Computed values

rev-vdW-DF2 predicts that the band of the Si-O stretch of OH bonded to Si (mixed with the motion of the slab's own bonds; the 2nd highest in wavenumber of 3 such; one mode per cell) at the reacting site after the step O-H* + Si(nPr)(OMe)3 → O-Si(nPr)(OMe)2* + MeOH on hydroxylated α-cristobalite SiO2(101) (single silanols, 4.9 OH/nm²) (cell area 1.6 nm²) (remark: such values missed their lab check in r2SCAN+rVV10; the product may have lower forms) has a harmonic wavenumber of 925 cm-1. r²SCAN predicts that the hydrogen-carbon pair (H(i)–C(O)) in monoclinic HfO2 (charge +1, at a 3-fold site of O, C1 symmetry, local vibrational mode: the 3rd highest of 3, an asymmetric O-C-Hf stretch) (remark: its lab check passed, but had no case like this; may lie within the host's longitudinal optical band) has a harmonic wavenumber of 844 cm-1 and a harmonic wavenumber (¹⁸O in place of ¹⁶O at an O 1.53 Å from the defect's C) of 835 cm-1. GGA-PBEsol gives the band of the twist of BH2 bonded to two Si (mixed with the wag of H bonded to B and Si; one mode per cell) at the reacting site after the step B2H6(g) → BH3* + BH3(g) (at the two atoms of one dimer (bare Si and bare Si)) on Si(001)-(2×1):H surface (termination intact outside the sites involved) (cell area 2.4 nm²) (remark: the product may have lower forms) a harmonic wavenumber of 894 cm-1. RPBE at r²SCAN's lattice gives nitrogen on the silicon site (N(Si)) in β-Si3N4 (charge -1, C1 symmetry, local vibrational mode: the highest of 2 found about its light atoms, mainly a stretch of N-N) (remark: the defect has a further local mode, which wasn't calculated; may lie within the host's longitudinal optical band) a harmonic wavenumber of 1105 cm-1. rev-vdW-DF2 gives the band of the bend of OH bonded to two Al and Hf (the higher in wavenumber of 2 such; one mode per cell) at the reacting site after the step O-H* + HfI4 → O-HfI3* + HI on hydroxylated α-Al2O3(0001) surface with 15.3 bridging OH groups per nm² (cell area 1.4 nm²) (remark: such values missed their lab check in r2SCAN+rVV10; the product may have lower forms) a harmonic wavenumber of 1104 cm-1.